{"formula": "non-crystalline In–Ga–Zn oxide with [In]:[Ga]:[Zn] = 2:1:1", "case": "O atom (bonded to 2 In and 1 Ga; 3.17 Å from the defect) at an O vacancy (charge +2; the missing O was bonded to 2 In and 2 Zn; nearest metals Zn at 1.8 Å, Zn at 2.1 Å, In at 2.3 Å, In at 2.7 Å and Ga at 3.3 Å)", "xc": "LAK on r2SCAN geometries", "remark": "such values missed their lab check; a learned potential made the glass; includes a lasting rearrangement of the glass", "¹⁷O quadrupole coupling constant (C_Q) [MHz]": 3.97}
{"formula": "low-density a-InGaZnO₄ (ρ = 5.24 g/cm³)", "case": "O atom (bonded to 2 In and 1 Ga; 3.03 Å from the defect) at interstitial H (charge -1; as a hydroxyl; nearest metals Zn at 2.4 Å, Ga at 2.6 Å, In at 2.6 Å, In at 2.7 Å and Ga at 2.9 Å)", "xc": "LAK on r2SCAN geometries", "remark": "such values missed their lab check; a learned potential made the glass; metals trap two of the electrons, and in HSE06 such forms are almost never as stable as charge +1", "¹⁷O quadrupole coupling constant (C_Q) [MHz]": 3.96}